First-principles data

PBEsol+DMFT predicts that orthorhombic DyY₂PdIn₅ (space group #38) has a largest persistent d-electron local moment in the paramagnet of 0.000 μB, a largest instantaneous d-shell moment m_inst of 0.740 μB and a quasiparticle mass renormalisation of 1.001.
PBEsol+DMFT gives tetragonal MoPt₂Cu (space group #123) a largest persistent d-electron local moment in the paramagnet of 0.171 μB, a largest instantaneous d-shell moment m_inst of 1.780 μB and a quasiparticle mass renormalisation of 1.078.
PBEsol+DMFT predicts that rhombohedral Fe₃CoNi₃ (space group #160) has a largest persistent d-electron local moment in the paramagnet of 1.794 μB and a largest instantaneous d-shell moment m_inst of 2.373 μB.
PBEsol+DMFT predicts that the (110) surface of Z phase (TaCrN) (8.5 Å film) has a largest persistent d-electron local moment in the paramagnet of 0.317 μB, a largest instantaneous d-shell moment m_inst of 2.038 μB and a quasiparticle mass renormalisation of 1.227.
PBEsol+DMFT gives a thin (001)-oriented layer of MgRuO₄ (about 8 Å thick ({101} on the underlying tetragonal axes), with S for the outermost O) a largest persistent d-electron local moment in the paramagnet of 1.377 μB and a largest instantaneous d-shell moment m_inst of 2.063 μB.
PBEsol+DMFT predicts that MnFe5CoNi (space group Immm) has a largest persistent d-electron local moment in the paramagnet of 2.769 μB and a largest instantaneous d-shell moment m_inst of 3.185 μB.
PBEsol+DMFT predicts that neutral antisite Pt on the Ga sublattice (Pt_{Ga}) in orthorhombic VPtGa (space group #63) (24-atom cell) has a largest persistent d-electron local moment in the paramagnet of 1.489 μB and a largest instantaneous d-shell moment m_inst of 2.343 μB.
PBEsol+DMFT predicts that orthorhombic Cr₃GaC (space group #63) has a largest persistent d-electron local moment in the paramagnet of 0.441 μB and a largest instantaneous d-shell moment m_inst of 2.040 μB.